First-principles data

With hybrid DFT (HSE06), we obtain for Al_Si near the SiO₂/Al₀.₂₅Ga₀.₇₅N heterointerface on the polar faces (2.4 Å into the amorphous SiO2 from interface 1, the metal face, (0001), of Al0.25Ga0.75N against SiO2, at a site bonded to 4 O) (remark: one site in one model) a net spin moment (charge state 0) of 1 μB, a length of the Al atom's shortest bond, to O (charge state 0) of 1.697 Å, an intrinsic atomic orbital (IAO) charge of the Al atom (charge state 0) of 1.40 e and a largest Hirshfeld spin of one atom, on O (charge state 0) of 0.49 μB.
With r2SCAN+rVV10, we obtain for one P atom on free-standing 1H-MoS₂ monolayer containing one O_S substitution in the upper S sublayer (where it lands from above) (remark: bonds of the sheet break open) a net spin moment of 1 μB.
With hybrid DFT (HSE06), we obtain for B_C at a C dangling-bond site backed by three Si atoms near the SiO₂/4H-SiC{0001} interface (1.0 Å into the 4H-SiC from interface 2, the C face, (000-1), of 4H-SiC against SiO2) (remark: one site in one model) a net spin moment (charge state 0) of 0.00 μB, a length of the B atom's shortest bond, to Si (charge state 0) of 1.918 Å and an intrinsic atomic orbital (IAO) charge of the B atom (charge state 0) of -0.56 e.
With hybrid DFT (HSE06), we obtain for interstitial H near the interface of Al2O3 on 4H-SiC(0001) (2.4 Å into the amorphous Al2O3 from interface 2, the C face, (000-1), of 4H-SiC against Al2O3, bonded to 1 O at charge +1, bonded to 2 Al at charge -1) (remark: one site in one model; its depth differs with its charge) a net spin moment (charge state -1) of 0.00 μB, a length of the H atom's shortest bond, to Al (charge state -1) of 1.768 Å and an intrinsic atomic orbital (IAO) charge of the H atom (charge state -1) of -0.28 e.
With hybrid DFT (HSE06), we obtain for Cd-substituted h-BN monolayer with an adjacent V_N, Cd on the B sublattice, free-standing (remark: such sites, shapes and spins missed their lab check) a net spin moment (charge +1) of 1 μB, a distance from the Cd atom to its nearest neighbour, N (charge +1) of 2.08 Å, a Bader charge of the Cd atom (charge +1) of 0.72 e, a net spin moment (charge 0) of 0.0 μB, a distance from the Cd atom to its nearest neighbour, N (charge 0) of 2.02 Å and a Bader charge of the Cd atom (charge 0) of 0.62 e.
With r2SCAN+rVV10, we obtain for one C atom on free-standing monolayer h-BN with a tetravacancy centred on a missing N (the N and its three neighbours) whose 6 edge atoms are O (where it lands) (remark: bonds of the sheet break open; the atom pulls one of the sheet's from its place) a net spin moment of 0.00 μB.
With hybrid DFT (HSE06), we obtain for an N vacancy near the interface of HfO2 on GaN(0001) (0.9 Å into the GaN from interface 2, the N face, (000-1), of GaN against HfO2, at a site bonded to 3 Ga + 1 Hf) (remark: one site in one model) a net spin moment (charge state -3) of 0.00 μB and a shortest distance across the vacancy, Ga-Hf (charge state -3) of 2.74 Å.
Calculations on an O vacancy near the interface of amorphous ZrO2 on amorphous SiO2 (4.7 Å into the amorphous ZrO2 from interface 2, at a site bonded to 2 Zr) with hybrid DFT (HSE06) (remark: one site in one model) yield a net spin moment (charge state +1) of 1 μB, a shortest distance across the vacancy, Zr-Zr (charge state +1) of 4.62 Å and a largest Hirshfeld spin of one atom, on Zr (charge state +1) of 0.53 μB.
Calculations on interstitial O near the Si(111)/SiO₂ interface (6.2 Å into the amorphous SiO2 from interface 1, bonded to 2 Si at charge 0, bonded to 2 Si at charge -2) with hybrid DFT (HSE06) (remark: one site in one model; the defect moves or rebonds away from this site) yield a net spin moment (charge state 0) of 0.00 μB, a length of the O atom's shortest bond, to Si (charge state 0) of 1.592 Å and an intrinsic atomic orbital (IAO) charge of the O atom (charge state 0) of -0.92 e.
Calculations on Si_Hf point defect close to the interface of amorphous HfO₂ on amorphous SiO₂ (0.3 Å into the amorphous HfO2 from interface 2, at a site bonded to 7 O) with hybrid DFT (HSE06) (remark: one site in one model) yield a net spin moment (charge state -1) of 1 μB, a length of the Si atom's shortest bond, to O (charge state -1) of 1.598 Å, an intrinsic atomic orbital (IAO) charge of the Si atom (charge state -1) of 1.76 e and a largest Hirshfeld spin of one atom, on Hf (charge state -1) of 0.33 μB.
With hybrid DFT (HSE06), we obtain for an H interstitial near the Al₂SiO₅/GaN(0001) interface (2.4 Å into the GaN from interface 2, the N face, (000-1), of GaN against Al2SiO5, bonded to 1 Ga + 1 N at charge +1, bonded to 2 Ga at charge -1) (remark: one site in one model) a net spin moment (charge state 0) of 1 μB, an intrinsic atomic orbital (IAO) charge of the H atom (charge state 0) of 0.06 e and a largest Hirshfeld spin of one atom, on H (charge state 0) of 0.34 μB.
Calculations on one F atom on free-standing monolayer h-BN with a six-atom hole (one ring) (at the transition state for passing through) with r2SCAN+rVV10 (remark: the top is no saddle, but the path's highest minimum) yield a net spin moment of 1 μB.
With hybrid DFT (HSE06), we obtain for interstitial O near the Al₂O₃/As-terminated In₀.₅Ga₀.₅As(001) interface (0.0 Å into the amorphous Al2O3 from interface 1, the upper As-terminated (001) face of In0.5Ga0.5As against Al2O3, bonded to 2 Al + 1 Ga at charge 0, bonded to 2 Al at charge -2) (remark: one site in one model; the defect moves or rebonds away from this site) a net spin moment (charge state 0) of 0.00 μB, a length of the O atom's shortest bond, to Al (charge state 0) of 1.737 Å and an intrinsic atomic orbital (IAO) charge of the O atom (charge state 0) of -0.89 e.
With DFT (r2SCAN), we obtain for an extra Mo atom in amorphous Ga2O3 (charge +3, mean over cells' lowest sites) (remark: a learned potential made the glass; charge or spin leaves the guest in some cells) a net spin moment of 2 μB.
With hybrid DFT (HSE06), we obtain for an O vacancy near the interface of ZrO2/SiO2 on Si(001) (0.4 Å into the amorphous SiO2 from interface 3, the second interface of SiO2 with ZrO2, at a site bonded to 1 Si + 2 Zr) (remark: one site in one model) a net spin moment (charge state +1) of 1 μB, a shortest distance across the vacancy, Si-Zr (charge state +1) of 3.74 Å and a largest Hirshfeld spin of one atom, on Zr (charge state +1) of 0.47 μB.
With hybrid DFT (HSE06), we obtain for V_O with added H near the a-Al₂O₃/a-SiO₂ interface (2.1 Å into the amorphous Al2O3 from interface 1) (remark: one site in one model; the passivant doesn't stay bonded at the defect; its depth differs with its charge) a net spin moment (charge state +3) of 0.00 μB, a length of the H atom's shortest bond, to O (charge state +3) of 0.979 Å and an intrinsic atomic orbital (IAO) charge of the H atom (charge state +3) of 0.40 e.